Relaxed structures from a DFT study of Sc at the Σ13 (431)[-111] symmetric tilt grain boundary in bcc Mo

They can include metastable forms and reference structures, such as a clean host or a free molecule. Learned potentials proposed many of the starting structures, and made any amorphous part.

A periodic cell (Mo159Sc), relaxed in r2SCAN with the first 24 atoms held:
160
Lattice="10.9146 0 0 -4.5478 9.2756 0 0 0 25.2111" pbc="T T T"
Mo 1.447 1.663 0.618
Mo 4.175 1.663 0.618
Mo 6.904 1.663 0.618
Mo 9.633 1.663 0.618
Mo -2.049 4.208 0.898
Mo 0.68 4.208 0.898
Mo 3.409 4.208 0.898
Mo 6.138 4.208 0.898
Mo -2.865 6.838 1.715
Mo -0.137 6.838 1.715
Mo 2.592 6.838 1.715
Mo 5.321 6.838 1.715
Mo -0.591 2.2 23.496
Mo 2.138 2.2 23.496
Mo 4.866 2.2 23.496
Mo 7.595 2.2 23.496
Mo -4.323 8.845 24.313
Mo -1.594 8.845 24.313
Mo 1.135 8.845 24.313
Mo 3.864 8.845 24.313
Mo -0.827 6.301 24.593
Mo 1.902 6.301 24.593
Mo 4.63 6.301 24.593
Mo 7.359 6.301 24.593
Mo -3.891 9.247 2.327
Mo -1.163 9.247 2.328
Mo 1.565 9.247 2.327
Mo 4.295 9.247 2.327
Mo -0.262 2.523 2.941
Mo 2.466 2.524 2.94
Mo 5.195 2.525 2.941
Mo 7.925 2.523 2.943
Mo -1.118 4.983 3.455
Mo 1.611 4.983 3.455
Mo 4.339 4.982 3.454
Mo 7.069 4.984 3.453
Mo -2.052 7.49 4.16
Mo 0.681 7.487 4.155
Mo 3.407 7.489 4.154
Mo 6.136 7.487 4.154
Mo 1.587 0.719 4.776
Mo 4.316 0.72 4.771
Mo 7.045 0.72 4.771
Mo 9.776 0.718 4.776
Mo 0.665 3.223 5.374
Mo 3.393 3.221 5.377
Mo 6.121 3.223 5.377
Mo 8.85 3.224 5.373
Mo -0.213 5.711 5.963
Mo 2.516 5.709 5.967
Mo 5.245 5.716 5.961
Mo 7.972 5.712 5.966
Mo -3.873 8.233 6.642
Mo -1.142 8.226 6.627
Mo 1.581 8.226 6.629
Mo 4.313 8.229 6.631
Mo -0.211 1.445 7.228
Mo 2.521 1.441 7.228
Mo 5.252 1.436 7.228
Mo 7.979 1.44 7.227
Mo -1.127 3.942 7.833
Mo 1.594 3.943 7.828
Mo 4.328 3.934 7.834
Mo 7.054 3.941 7.828
Mo -2.045 6.45 8.431
Mo 3.416 6.449 8.431
Mo 6.135 6.442 8.438
Mo 0.686 6.455 8.434
Mo -2.982 8.943 9.113
Mo -0.252 8.963 9.145
Mo 2.489 8.954 9.139
Mo 5.208 8.954 9.149
Mo 0.74 2.12 9.691
Mo 6.184 2.136 9.669
Mo 8.905 2.14 9.66
Mo 3.457 2.155 9.665
Mo 2.532 4.703 10.249
Mo -0.213 4.701 10.262
Mo 5.269 4.698 10.272
Mo 7.981 4.691 10.264
Mo -1.239 7.08 10.864
Mo 1.495 7.111 10.87
Mo 4.214 7.096 10.88
Mo 6.953 7.113 10.886
Mo 7.978 0.445 11.711
Mo 10.619 0.428 11.754
Mo 5.366 0.472 11.754
Sc 2.571 0.467 11.91
Mo -1.004 2.99 11.987
Mo 4.464 3.02 11.985
Mo 7.208 3.012 11.991
Mo 1.717 3.125 11.995
Mo -0.572 7.518 13.219
Mo 2.165 7.564 13.222
Mo 4.884 7.574 13.23
Mo -3.313 7.502 13.259
Mo 5.64 5.027 13.55
Mo 0.182 5.042 13.564
Mo 2.934 5.042 13.556
Mo 8.377 5.005 13.557
Mo 1.037 2.419 14.31
Mo 3.755 2.41 14.316
Mo 6.481 2.403 14.312
Mo 9.215 2.404 14.317
Mo 7.492 0.001 14.922
Mo 10.229 0.002 14.933
Mo 0.202 9.27 14.91
Mo -2.523 9.257 14.951
Mo -1.583 6.726 15.577
Mo 1.142 6.735 15.568
Mo 3.869 6.736 15.565
Mo 6.589 6.717 15.57
Mo -0.723 4.265 16.082
Mo 2.004 4.271 16.079
Mo 4.731 4.263 16.074
Mo 7.461 4.261 16.08
Mo 0.202 1.769 16.768
Mo 2.932 1.765 16.767
Mo 5.66 1.76 16.761
Mo 8.39 1.764 16.765
Mo -3.429 8.544 17.38
Mo -0.698 8.544 17.385
Mo 2.025 8.546 17.38
Mo 4.755 8.545 17.384
Mo -2.503 6.039 17.993
Mo 0.226 6.042 17.995
Mo 2.953 6.04 17.993
Mo 5.681 6.039 17.993
Mo -1.622 3.552 18.582
Mo 1.107 3.553 18.582
Mo 3.835 3.551 18.579
Mo 6.564 3.551 18.581
Mo 2.041 1.045 19.248
Mo 4.77 1.045 19.247
Mo 7.498 1.045 19.247
Mo 10.227 1.045 19.247
Mo -1.626 7.837 19.839
Mo 1.104 7.837 19.84
Mo 3.831 7.837 19.838
Mo 6.56 7.836 19.842
Mo -0.701 5.334 20.443
Mo 2.029 5.333 20.443
Mo 4.756 5.333 20.443
Mo 7.485 5.333 20.443
Mo 0.216 2.832 21.056
Mo 2.945 2.833 21.056
Mo 5.674 2.832 21.054
Mo 8.403 2.832 21.054
Mo 1.147 0.331 21.759
Mo 3.875 0.331 21.759
Mo 6.604 0.331 21.759
Mo 9.332 0.33 21.76
Mo -2.543 7.149 22.271
Mo 0.186 7.15 22.27
Mo 2.914 7.149 22.27
Mo 5.643 7.149 22.269
Mo -1.62 4.603 22.887
Mo 1.109 4.602 22.886
Mo 3.838 4.603 22.886
Mo 6.566 4.602 22.885

A periodic cell (Mo159Sc), relaxed in r2SCAN with the first 24 atoms held:
160
Lattice="10.9146 0 0 -4.5478 9.2756 0 0 0 25.2111" pbc="T T T"
Mo 1.447 1.663 0.618
Mo 4.175 1.663 0.618
Mo 6.904 1.663 0.618
Mo 9.633 1.663 0.618
Mo -2.049 4.208 0.898
Mo 0.68 4.208 0.898
Mo 3.409 4.208 0.898
Mo 6.138 4.208 0.898
Mo -2.865 6.838 1.715
Mo -0.137 6.838 1.715
Mo 2.592 6.838 1.715
Mo 5.321 6.838 1.715
Mo -0.591 2.2 23.496
Mo 2.138 2.2 23.496
Mo 4.866 2.2 23.496
Mo 7.595 2.2 23.496
Mo -4.323 8.845 24.313
Mo -1.594 8.845 24.313
Mo 1.135 8.845 24.313
Mo 3.864 8.845 24.313
Mo -0.827 6.301 24.593
Mo 1.902 6.301 24.593
Mo 4.63 6.301 24.593
Mo 7.359 6.301 24.593
Mo -3.894 9.246 2.325
Mo -1.167 9.246 2.327
Mo 1.563 9.246 2.328
Mo 4.289 9.245 2.326
Mo -0.269 2.521 2.938
Mo 2.459 2.525 2.945
Mo 5.191 2.522 2.94
Mo 7.919 2.525 2.939
Mo -1.121 4.98 3.458
Mo 1.603 4.982 3.459
Mo 4.333 4.982 3.454
Mo 7.062 4.982 3.454
Mo -2.059 7.488 4.156
Mo 0.67 7.487 4.158
Mo 3.4 7.486 4.161
Mo 6.126 7.486 4.158
Mo 1.577 0.72 4.773
Mo 4.305 0.719 4.769
Mo 7.037 0.716 4.773
Mo 9.767 0.724 4.769
Mo 0.66 3.23 5.387
Mo 3.387 3.222 5.37
Mo 6.11 3.222 5.375
Mo 8.845 3.222 5.375
Mo -0.231 5.716 5.966
Mo 2.503 5.709 5.964
Mo 5.233 5.705 5.965
Mo 7.96 5.71 5.964
Mo -3.897 8.225 6.63
Mo -1.164 8.227 6.633
Mo 1.558 8.227 6.63
Mo 4.293 8.214 6.637
Mo -0.231 1.428 7.228
Mo 2.501 1.437 7.22
Mo 5.233 1.44 7.221
Mo 7.962 1.43 7.224
Mo -1.155 3.937 7.831
Mo 1.568 3.932 7.814
Mo 4.3 3.941 7.847
Mo 7.047 3.936 7.82
Mo 6.133 6.437 8.439
Mo -2.067 6.453 8.435
Mo 3.401 6.464 8.427
Mo 0.672 6.434 8.455
Mo -2.996 8.947 9.138
Mo -0.278 8.97 9.125
Mo 2.462 8.962 9.131
Mo 5.2 8.954 9.146
Mo 0.707 2.141 9.663
Mo 3.431 2.106 9.669
Mo 6.163 2.131 9.661
Mo 8.883 2.123 9.659
Mo -0.282 4.694 10.287
Mo 5.291 4.676 10.28
Mo 7.964 4.675 10.275
Sc 2.509 4.715 10.403
Mo -1.27 7.093 10.886
Mo 4.225 7.113 10.863
Mo 6.947 7.097 10.887
Mo 1.432 7.214 10.877
Mo 2.489 0.412 11.709
Mo 5.229 0.41 11.708
Mo 7.958 0.43 11.716
Mo 10.658 0.409 11.694
Mo -1.015 2.962 11.989
Mo 4.461 2.965 11.998
Mo 7.189 2.961 11.998
Mo 1.708 2.88 12.06
Mo -3.278 7.597 13.23
Mo -0.548 7.584 13.227
Mo 2.191 7.562 13.219
Mo 4.911 7.583 13.224
Mo 0.232 5.048 13.482
Mo 5.682 5.044 13.522
Mo 8.41 5.053 13.508
Mo 2.956 5.022 13.592
Mo 1.026 2.397 14.329
Mo 3.779 2.418 14.34
Mo 6.5 2.414 14.326
Mo 9.222 2.415 14.324
Mo 4.797 0.004 14.938
Mo 7.518 0.002 14.929
Mo 10.244 0.003 14.937
Mo 2.067 0.002 14.95
Mo -1.561 6.731 15.551
Mo 1.161 6.741 15.559
Mo 3.896 6.737 15.561
Mo 6.622 6.734 15.555
Mo -0.704 4.275 16.062
Mo 2.019 4.276 16.07
Mo 4.763 4.276 16.082
Mo 7.48 4.277 16.068
Mo 0.22 1.772 16.783
Mo 2.951 1.774 16.77
Mo 5.683 1.771 16.772
Mo 8.408 1.773 16.767
Mo -3.41 8.546 17.384
Mo -0.68 8.548 17.387
Mo 2.049 8.548 17.384
Mo 4.773 8.547 17.382
Mo -2.485 6.045 17.985
Mo 0.241 6.046 17.986
Mo 2.97 6.047 17.988
Mo 5.7 6.046 17.989
Mo -1.608 3.559 18.578
Mo 1.122 3.559 18.581
Mo 3.85 3.559 18.579
Mo 6.582 3.558 18.58
Mo 4.784 1.05 19.247
Mo 7.513 1.049 19.248
Mo 10.242 1.049 19.247
Mo 2.057 1.048 19.251
Mo -1.613 7.839 19.838
Mo 1.116 7.839 19.839
Mo 3.845 7.841 19.839
Mo 6.573 7.839 19.838
Mo -0.691 5.337 20.439
Mo 2.038 5.337 20.44
Mo 4.767 5.337 20.44
Mo 7.496 5.337 20.44
Mo 0.224 2.835 21.053
Mo 2.954 2.835 21.056
Mo 5.682 2.835 21.055
Mo 8.412 2.835 21.054
Mo 1.154 0.333 21.758
Mo 3.883 0.333 21.76
Mo 6.611 0.333 21.759
Mo 9.34 0.333 21.76
Mo -2.538 7.151 22.27
Mo 0.191 7.151 22.269
Mo 2.919 7.15 22.27
Mo 5.649 7.15 22.269
Mo -1.615 4.603 22.885
Mo 1.112 4.603 22.885
Mo 3.842 4.604 22.885
Mo 6.571 4.604 22.884

A periodic cell (Mo159Sc), relaxed in r2SCAN with the first 24 atoms held:
160
Lattice="10.9146 0 0 -4.5478 9.2756 0 0 0 25.2111" pbc="T T T"
Mo 1.447 1.663 0.618
Mo 4.175 1.663 0.618
Mo 6.904 1.663 0.618
Mo 9.633 1.663 0.618
Mo -2.049 4.208 0.898
Mo 0.68 4.208 0.898
Mo 3.409 4.208 0.898
Mo 6.138 4.208 0.898
Mo -2.865 6.838 1.715
Mo -0.137 6.838 1.715
Mo 2.592 6.838 1.715
Mo 5.321 6.838 1.715
Mo -0.591 2.2 23.496
Mo 2.138 2.2 23.496
Mo 4.866 2.2 23.496
Mo 7.595 2.2 23.496
Mo -4.323 8.845 24.313
Mo -1.594 8.845 24.313
Mo 1.135 8.845 24.313
Mo 3.864 8.845 24.313
Mo -0.827 6.301 24.593
Mo 1.902 6.301 24.593
Mo 4.63 6.301 24.593
Mo 7.359 6.301 24.593
Mo -3.892 9.242 2.329
Mo -1.162 9.242 2.327
Mo 1.565 9.241 2.327
Mo 4.294 9.243 2.328
Mo -0.264 2.515 2.939
Mo 2.463 2.515 2.939
Mo 5.193 2.514 2.939
Mo 7.921 2.514 2.937
Mo -1.123 4.971 3.451
Mo 1.605 4.975 3.457
Mo 4.336 4.973 3.452
Mo 7.064 4.974 3.451
Mo -2.05 7.474 4.162
Mo 0.675 7.473 4.16
Mo 3.406 7.474 4.156
Mo 6.135 7.474 4.154
Mo 1.58 0.703 4.769
Mo 4.309 0.703 4.771
Mo 7.038 0.703 4.776
Mo 9.765 0.704 4.774
Mo 0.659 3.207 5.374
Mo 3.388 3.205 5.367
Mo 6.121 3.202 5.369
Mo 8.847 3.211 5.37
Mo -0.219 5.695 5.974
Mo 2.513 5.691 5.961
Mo 5.236 5.692 5.965
Mo 7.967 5.692 5.963
Mo -3.883 8.204 6.631
Mo -1.16 8.207 6.63
Mo 1.575 8.201 6.627
Mo 4.307 8.197 6.625
Mo -0.223 1.411 7.223
Mo 2.513 1.412 7.229
Mo 5.229 1.417 7.224
Mo 7.961 1.401 7.233
Mo -1.151 3.905 7.824
Mo 1.59 3.909 7.815
Mo 4.33 3.912 7.806
Mo 7.047 3.911 7.824
Mo -2.057 6.422 8.446
Mo 0.662 6.406 8.417
Mo 6.144 6.42 8.433
Mo 3.397 6.428 8.459
Mo -2.986 8.934 9.142
Mo 2.489 8.947 9.118
Mo 5.214 8.924 9.142
Mo -0.24 8.907 9.16
Mo 0.698 2.102 9.662
Mo 3.429 2.122 9.658
Mo 6.162 2.11 9.658
Mo 8.9 2.111 9.666
Mo 2.564 4.582 10.228
Mo -0.221 4.648 10.26
Mo 5.266 4.649 10.271
Mo 7.966 4.647 10.272
Mo -1.305 7.058 10.911
Mo 4.279 7.053 10.881
Mo 6.943 7.065 10.89
Sc 1.469 7.001 10.991
Mo 2.485 0.423 11.697
Mo 7.938 0.403 11.674
Mo 10.684 0.434 11.707
Mo 5.205 0.45 11.711
Mo -1.008 2.972 11.993
Mo 1.726 2.99 11.995
Mo 4.462 2.97 12
Mo 7.185 2.963 11.996
Mo -3.298 7.619 13.239
Mo -0.579 7.631 13.245
Mo 4.909 7.622 13.225
Mo 2.19 7.68 13.299
Mo 0.213 5.094 13.505
Mo 2.942 5.076 13.52
Mo 5.668 5.07 13.503
Mo 8.4 5.074 13.505
Mo 1.03 2.446 14.324
Mo 6.491 2.446 14.333
Mo 9.22 2.443 14.33
Mo 3.757 2.451 14.331
Mo 2.052 0.043 14.946
Mo 7.521 0.034 14.946
Mo 10.243 0.037 14.945
Mo 4.772 0.052 14.957
Mo -1.57 6.766 15.56
Mo 1.159 6.769 15.56
Mo 3.897 6.756 15.559
Mo 6.616 6.761 15.557
Mo -0.709 4.308 16.064
Mo 2.014 4.306 16.068
Mo 4.747 4.303 16.069
Mo 7.474 4.305 16.065
Mo 0.219 1.8 16.774
Mo 2.943 1.803 16.776
Mo 5.679 1.8 16.773
Mo 8.408 1.809 16.782
Mo -3.414 8.574 17.389
Mo -0.688 8.574 17.391
Mo 2.043 8.572 17.393
Mo 4.771 8.573 17.388
Mo -2.491 6.068 17.986
Mo 0.237 6.068 17.989
Mo 2.967 6.067 17.989
Mo 5.695 6.068 17.989
Mo -1.611 3.579 18.577
Mo 1.117 3.582 18.579
Mo 3.846 3.58 18.579
Mo 6.574 3.583 18.582
Mo 2.051 1.067 19.251
Mo 4.78 1.067 19.25
Mo 7.51 1.068 19.252
Mo 10.239 1.067 19.252
Mo -1.617 7.854 19.841
Mo 1.113 7.856 19.842
Mo 3.842 7.855 19.842
Mo 6.57 7.855 19.839
Mo 7.493 5.35 20.44
Mo -0.694 5.352 20.441
Mo 2.035 5.351 20.441
Mo 4.763 5.351 20.441
Mo 0.221 2.848 21.054
Mo 2.95 2.848 21.055
Mo 5.679 2.847 21.056
Mo 8.409 2.847 21.055
Mo 1.152 0.342 21.76
Mo 3.881 0.342 21.759
Mo 6.61 0.341 21.758
Mo 9.338 0.341 21.759
Mo -2.539 7.159 22.271
Mo 0.189 7.158 22.271
Mo 2.918 7.158 22.27
Mo 5.647 7.157 22.271
Mo -1.62 4.608 22.885
Mo 1.11 4.608 22.885
Mo 3.838 4.607 22.884
Mo 6.567 4.607 22.882

A periodic cell (Mo159Sc), relaxed in r2SCAN with the first 24 atoms held:
160
Lattice="10.9146 0 0 -4.5478 9.2756 0 0 0 25.2111" pbc="T T T"
Mo 1.447 1.663 0.618
Mo 4.175 1.663 0.618
Mo 6.904 1.663 0.618
Mo 9.633 1.663 0.618
Mo -2.049 4.208 0.898
Mo 0.68 4.208 0.898
Mo 3.409 4.208 0.898
Mo 6.138 4.208 0.898
Mo -2.865 6.838 1.715
Mo -0.137 6.838 1.715
Mo 2.592 6.838 1.715
Mo 5.321 6.838 1.715
Mo -0.591 2.2 23.496
Mo 2.138 2.2 23.496
Mo 4.866 2.2 23.496
Mo 7.595 2.2 23.496
Mo -4.323 8.845 24.313
Mo -1.594 8.845 24.313
Mo 1.135 8.845 24.313
Mo 3.864 8.845 24.313
Mo -0.827 6.301 24.593
Mo 1.902 6.301 24.593
Mo 4.63 6.301 24.593
Mo 7.359 6.301 24.593
Mo -3.9 9.246 2.333
Mo -1.164 9.242 2.329
Mo 1.562 9.244 2.326
Mo 4.289 9.24 2.323
Mo -0.269 2.515 2.944
Mo 2.462 2.516 2.94
Mo 5.191 2.517 2.939
Mo 7.919 2.516 2.943
Mo -1.126 4.976 3.454
Mo 1.603 4.976 3.459
Mo 4.329 4.975 3.458
Mo 7.059 4.976 3.453
Mo -2.058 7.479 4.155
Mo 0.675 7.473 4.159
Mo 3.402 7.484 4.157
Mo 6.127 7.479 4.161
Mo 1.584 0.705 4.768
Mo 4.305 0.706 4.773
Mo 7.037 0.706 4.771
Mo 9.765 0.712 4.782
Mo 0.654 3.211 5.367
Mo 3.388 3.204 5.368
Mo 6.11 3.21 5.374
Mo 8.833 3.216 5.371
Mo -0.24 5.704 5.966
Mo 2.496 5.686 5.977
Mo 5.224 5.693 5.967
Mo 7.957 5.698 5.968
Mo -3.893 8.2 6.627
Mo -1.154 8.205 6.625
Mo 1.567 8.202 6.635
Mo 4.287 8.198 6.635
Mo -0.244 1.405 7.181
Mo 2.5 1.419 7.238
Mo 5.24 1.416 7.22
Mo 7.951 1.415 7.225
Mo -1.145 3.913 7.832
Mo 4.314 3.918 7.834
Mo 7.033 3.931 7.827
Mo 1.594 3.959 7.794
Mo -2.068 6.441 8.449
Mo 6.116 6.418 8.447
Mo 0.666 6.427 8.452
Mo 3.403 6.426 8.454
Mo -2.969 8.861 9.126
Mo -0.252 8.924 9.149
Mo 2.462 8.916 9.148
Mo 5.195 8.925 9.148
Sc 0.693 2.107 9.676
Mo 3.471 2.109 9.669
Mo 6.157 2.109 9.664
Mo 8.838 2.105 9.657
Mo -0.24 4.692 10.293
Mo 2.508 4.654 10.289
Mo 5.245 4.662 10.286
Mo 7.961 4.659 10.281
Mo -1.24 7.06 10.904
Mo 1.493 7.074 10.898
Mo 4.208 7.057 10.902
Mo 6.942 7.06 10.901
Mo 2.486 0.426 11.698
Mo 5.218 0.411 11.71
Mo 7.938 0.416 11.701
Mo 10.646 0.385 11.737
Mo -0.999 2.966 11.995
Mo 1.754 2.986 12.042
Mo 4.462 2.966 12.003
Mo 7.175 2.965 12
Mo -3.269 7.602 13.234
Mo -0.549 7.619 13.231
Mo 2.183 7.613 13.233
Mo 4.913 7.619 13.232
Mo 0.212 5.078 13.513
Mo 2.956 5.072 13.517
Mo 5.681 5.069 13.509
Mo 8.412 5.069 13.502
Mo 1.041 2.438 14.339
Mo 3.775 2.435 14.339
Mo 6.5 2.436 14.332
Mo 9.227 2.436 14.323
Mo 2.066 0.031 14.941
Mo 4.797 0.033 14.949
Mo 7.524 0.029 14.945
Mo 10.254 0.032 14.951
Mo -1.561 6.757 15.557
Mo 1.166 6.759 15.556
Mo 3.896 6.757 15.556
Mo 6.625 6.754 15.554
Mo -0.707 4.299 16.065
Mo 2.023 4.3 16.069
Mo 4.753 4.298 16.069
Mo 7.482 4.298 16.067
Mo 0.224 1.795 16.773
Mo 2.954 1.793 16.775
Mo 5.684 1.793 16.776
Mo 8.412 1.794 16.771
Mo -3.407 8.565 17.387
Mo -0.679 8.567 17.388
Mo 2.051 8.566 17.388
Mo 4.779 8.566 17.387
Mo -2.486 6.062 17.987
Mo 0.243 6.063 17.987
Mo 2.971 6.063 17.989
Mo 5.7 6.062 17.987
Mo -1.606 3.575 18.578
Mo 1.122 3.576 18.579
Mo 3.851 3.575 18.579
Mo 6.58 3.575 18.579
Mo 2.055 1.062 19.249
Mo 4.785 1.063 19.249
Mo 7.514 1.062 19.25
Mo 10.242 1.062 19.249
Mo -1.612 7.85 19.839
Mo 1.117 7.85 19.839
Mo 3.846 7.85 19.839
Mo 6.574 7.85 19.839
Mo -0.691 5.347 20.44
Mo 2.038 5.347 20.44
Mo 4.767 5.347 20.44
Mo 7.496 5.347 20.44
Mo 0.225 2.844 21.055
Mo 2.954 2.844 21.055
Mo 5.682 2.844 21.055
Mo 8.41 2.844 21.055
Mo 1.155 0.34 21.759
Mo 3.883 0.339 21.759
Mo 6.612 0.339 21.759
Mo 9.341 0.339 21.759
Mo -2.537 7.157 22.27
Mo 0.192 7.156 22.271
Mo 2.92 7.157 22.27
Mo 5.649 7.156 22.27
Mo -1.617 4.606 22.885
Mo 1.112 4.606 22.884
Mo 3.84 4.607 22.884
Mo 6.569 4.606 22.885

A periodic cell (Mo159Sc), relaxed in r2SCAN with the first 24 atoms held:
160
Lattice="10.9146 0 0 -4.5478 9.2756 0 0 0 25.2111" pbc="T T T"
Mo 1.447 1.663 0.618
Mo 4.175 1.663 0.618
Mo 6.904 1.663 0.618
Mo 9.633 1.663 0.618
Mo -2.049 4.208 0.898
Mo 0.68 4.208 0.898
Mo 3.409 4.208 0.898
Mo 6.138 4.208 0.898
Mo -2.865 6.838 1.715
Mo -0.137 6.838 1.715
Mo 2.592 6.838 1.715
Mo 5.321 6.838 1.715
Mo -0.591 2.2 23.496
Mo 2.138 2.2 23.496
Mo 4.866 2.2 23.496
Mo 7.595 2.2 23.496
Mo -4.323 8.845 24.313
Mo -1.594 8.845 24.313
Mo 1.135 8.845 24.313
Mo 3.864 8.845 24.313
Mo -0.827 6.301 24.593
Mo 1.902 6.301 24.593
Mo 4.63 6.301 24.593
Mo 7.359 6.301 24.593
Mo -3.89 9.243 2.328
Mo -1.161 9.244 2.333
Mo 1.566 9.244 2.332
Mo 4.295 9.243 2.328
Mo -0.265 2.519 2.944
Mo 2.464 2.52 2.941
Mo 5.193 2.519 2.942
Mo 7.923 2.518 2.945
Mo -1.117 4.982 3.456
Mo 1.609 4.979 3.457
Mo 4.338 4.978 3.453
Mo 7.067 4.975 3.457
Mo -2.049 7.48 4.16
Mo 0.678 7.484 4.17
Mo 3.413 7.478 4.151
Mo 6.136 7.48 4.157
Mo 1.584 0.71 4.774
Mo 4.307 0.714 4.772
Mo 7.041 0.71 4.768
Mo 9.773 0.705 4.771
Mo 0.657 3.21 5.376
Mo 3.388 3.214 5.377
Mo 6.111 3.217 5.374
Mo 8.844 3.205 5.381
Mo -0.227 5.69 5.968
Mo 2.509 5.694 5.962
Mo 5.24 5.701 5.962
Mo 7.967 5.696 5.969
Mo -3.874 8.209 6.631
Mo -1.159 8.21 6.639
Mo 1.568 8.199 6.596
Mo 4.307 8.21 6.633
Mo -0.209 1.42 7.232
Mo 2.51 1.429 7.227
Mo 5.246 1.42 7.236
Mo 7.978 1.446 7.206
Mo -1.135 3.929 7.834
Mo 1.585 3.919 7.83
Mo 4.313 3.936 7.828
Mo 7.045 3.933 7.83
Mo -2.055 6.423 8.449
Mo 3.418 6.393 8.443
Mo 6.142 6.432 8.448
Mo 0.686 6.436 8.454
Mo -2.979 8.933 9.156
Mo -0.296 8.925 9.16
Sc 2.488 8.932 9.172
Mo 5.256 8.941 9.16
Mo 0.72 2.123 9.67
Mo 3.432 2.115 9.668
Mo 8.894 2.121 9.664
Mo 6.154 2.179 9.68
Mo 2.521 4.647 10.279
Mo 5.253 4.649 10.28
Mo -0.215 4.654 10.276
Mo 7.984 4.676 10.281
Mo 1.456 6.998 10.949
Mo -1.25 7.072 10.905
Mo 4.196 7.069 10.894
Mo 6.944 7.061 10.898
Mo 2.492 0.425 11.725
Mo 5.241 0.434 11.72
Mo 10.696 0.433 11.722
Mo 7.969 0.474 11.827
Mo -1.002 2.977 11.991
Mo 1.725 2.968 11.999
Mo 4.444 2.971 12.007
Mo 7.181 2.992 12.003
Mo -3.294 7.598 13.234
Mo -0.57 7.607 13.242
Mo 2.162 7.607 13.246
Mo 4.893 7.591 13.226
Mo 0.212 5.066 13.505
Mo 2.937 5.059 13.518
Mo 5.662 5.058 13.521
Mo 8.397 5.062 13.518
Mo 1.024 2.429 14.326
Mo 3.756 2.428 14.329
Mo 6.485 2.43 14.326
Mo 9.212 2.431 14.32
Mo 2.048 0.024 14.942
Mo 4.779 0.026 14.943
Mo 7.511 0.026 14.946
Mo 10.233 0.02 14.93
Mo 3.883 6.749 15.557
Mo -1.573 6.75 15.557
Mo 1.155 6.752 15.558
Mo 6.611 6.751 15.557
Mo -0.714 4.292 16.067
Mo 2.011 4.291 16.065
Mo 4.741 4.29 16.069
Mo 7.471 4.291 16.067
Mo 0.211 1.787 16.768
Mo 2.941 1.787 16.771
Mo 5.671 1.787 16.773
Mo 8.399 1.788 16.769
Mo -3.42 8.561 17.384
Mo -0.691 8.56 17.387
Mo 2.038 8.56 17.389
Mo 4.768 8.561 17.385
Mo -2.496 6.057 17.987
Mo 0.233 6.056 17.988
Mo 2.962 6.057 17.987
Mo 5.69 6.057 17.987
Mo -1.615 3.57 18.578
Mo 1.113 3.569 18.578
Mo 3.842 3.57 18.578
Mo 6.571 3.57 18.579
Mo 2.048 1.058 19.247
Mo 4.777 1.059 19.248
Mo 7.506 1.058 19.248
Mo 10.234 1.058 19.248
Mo -1.619 7.848 19.838
Mo 1.11 7.847 19.839
Mo 3.839 7.847 19.839
Mo 6.567 7.848 19.838
Mo -0.696 5.344 20.439
Mo 2.033 5.344 20.44
Mo 4.761 5.344 20.439
Mo 7.49 5.344 20.439
Mo 0.221 2.841 21.053
Mo 2.948 2.841 21.054
Mo 5.677 2.841 21.054
Mo 8.406 2.842 21.054
Mo 1.15 0.337 21.759
Mo 3.879 0.337 21.759
Mo 6.608 0.337 21.758
Mo 9.337 0.337 21.758
Mo -2.54 7.154 22.27
Mo 0.188 7.155 22.269
Mo 2.917 7.154 22.27
Mo 5.645 7.154 22.27
Mo -1.62 4.605 22.883
Mo 1.109 4.606 22.884
Mo 3.838 4.605 22.884
Mo 6.567 4.605 22.884
